Calculated properties

Within PET-OMAD-S (machine-learned potential), Au3Ag3Al2 in P-62m, #189 is found to have a shear modulus (Hill average) of 35.24 GPa, a Young's modulus (Hill average) of 96.49 GPa, an elastic constant C11 of 164.4 GPa, an elastic constant C12 of 98.16 GPa, an elastic constant C13 of 105.3 GPa and an elastic constant C33 of 159.9 GPa.